Simulation summary

According to PET-OMat-S (machine-learned potential), Ga5Mo2 (P4/mbm, #127) (remark: without LO-TO splitting) has a top zone-centre optical mode of 264 cm-1.

According to PET-OMat-S (machine-learned potential), HgMgTe3Zn (P3m1, #156) (remark: without LO-TO splitting) has a top zone-centre optical mode of 248 cm-1.

At the DFT-PBEsol level, CdCoIrSi (P4mm, #99) (remark: without LO-TO splitting) shows a top zone-centre optical mode of 384 cm-1.

At the PET-MAD-S 1.6 (machine-learned potential) level, HfNF (P-1) (remark: without LO-TO splitting) shows a top zone-centre optical mode of 891 cm-1.

According to PET-OMAD-S (machine-learned potential), Zr4CAs4 (I4/mmm) (remark: without LO-TO splitting) has a top zone-centre optical mode of 330 cm-1.

At the PET-OMAD-S+D3(BJ) (machine-learned potential) level, AsCd2I (P3m1, #156) (remark: without LO-TO splitting) shows a top zone-centre optical mode of 225 cm-1.

According to PET-OMat-S (machine-learned potential), Fe4Ni (I4/m, #87) (remark: without LO-TO splitting) has a top zone-centre optical mode of 286 cm-1.

According to DFT-PBEsol, ordered InP0.5As0.25Sb0.25 (Cm, #8) (remark: without LO-TO splitting) has a top zone-centre optical mode of 303 cm-1.

At the PET-MAD-S 1.6+D3(BJ) (machine-learned potential) level, BiSbSeTe2 (R3m, #160) (remark: without LO-TO splitting) shows a top zone-centre optical mode of 176 cm-1.

According to SevenNet-l3i5 (machine-learned potential), CoFe2Ni (Pmmm, #47) (remark: without LO-TO splitting) has a top zone-centre optical mode of 228 cm-1.

According to DFT-PBEsol, Ti2NCl (P-3m1) (remark: without LO-TO splitting) has a top zone-centre optical mode of 585 cm-1.

At the MACE-MPA-0 (machine-learned potential) level, CoMnSn2 (Fm-3m, #225) (remark: not the ground state; without LO-TO splitting) shows a top zone-centre optical mode of 135 cm-1.

According to PBE+D3(BJ), ordered Ga0.5Al0.5Te (P3m1, #156) (remark: without LO-TO splitting) has a top zone-centre optical mode of 389 cm-1.

At the DFT-PBEsol level, ordered Sc0.8In0.2N (Immm, #71) (remark: without LO-TO splitting) shows a top zone-centre optical mode of 624 cm-1.

At the PET-OMat-S (machine-learned potential) level, MnSb4 (C2/m) (remark: without LO-TO splitting) shows a top zone-centre optical mode of 250 cm-1.

At the EAM (force field) level, Mo2Co (I4/mcm) (remark: without LO-TO splitting) shows a top zone-centre optical mode of 347 cm-1.

At the DFT-PBE level, InBP2 (R3m) (remark: without LO-TO splitting) shows a top zone-centre optical mode of 713 cm-1.

At the PET-OMAD-S+D3(BJ) (machine-learned potential) level, ordered Mg0.5Zn0.5Se (R3m, #160) (remark: without LO-TO splitting) shows a top zone-centre optical mode of 306 cm-1.

At the PET-OMat-S (machine-learned potential) level, SnSiC2 (R3m) (remark: without LO-TO splitting) shows a top zone-centre optical mode of 782 cm-1.

At the Stillinger-Weber (force field) level, ordered Cd0.8Hg0.2Te (Imm2, #44) (remark: without LO-TO splitting) shows a top zone-centre optical mode of 202 cm-1.

According to DFT-PBEsol, C2SiW (R3m, #160) (remark: without LO-TO splitting) has a top zone-centre optical mode of 788 cm-1.

At the PET-OMat-S (machine-learned potential) level, AuNiSn (I4/mmm, #139) (remark: without LO-TO splitting) shows a top zone-centre optical mode of 189 cm-1.

According to PET-MAD-S 1.6 (machine-learned potential), In2Ga2As3Sb (R3m) (remark: without LO-TO splitting) has a top zone-centre optical mode of 260 cm-1.

According to Stillinger-Weber (force field), ordered Cd0.2Hg0.2Zn0.6S (R3m, #160) (remark: without LO-TO splitting) has a top zone-centre optical mode of 454 cm-1.

According to DFT (LDA), CuPtSn2 (P-3m1, #164) (remark: without LO-TO splitting) has a top zone-centre optical mode of 228 cm-1.

According to PET-MAD-S 1.6 (machine-learned potential), Au4F3N3 (C2, #5) (remark: without LO-TO splitting) has a top zone-centre optical mode of 639 cm-1.

At the SevenNet-l3i5 (machine-learned potential) level, F2N2SiZr (Fdd2, #43) (remark: without LO-TO splitting) shows a top zone-centre optical mode of 1026 cm-1.

At the PET-OMAD-S (machine-learned potential) level, C3Hf4N2Nb (Imm2, #44) (remark: without LO-TO splitting) shows a top zone-centre optical mode of 644 cm-1.

At the PET-OMAD-S (machine-learned potential) level, HfNb2 (P-3m1, #164) (remark: without LO-TO splitting) shows a top zone-centre optical mode of 179 cm-1.

According to PET-OMAD-S+D3(BJ) (machine-learned potential), ordered Mg0.5Zn0.5I2 (P2/m, #10) (remark: without LO-TO splitting) has a top zone-centre optical mode of 256 cm-1.

At the MACE-MPA-0+D3(BJ) (machine-learned potential) level, ordered Sn0.75Ge0.25Se2 (P2/m, #10) (remark: without LO-TO splitting) shows a top zone-centre optical mode of 213 cm-1.

At the SevenNet-0 (machine-learned potential) level, AsCeNi (P63/mmc, #194) (remark: without LO-TO splitting) shows a top zone-centre optical mode of 249 cm-1.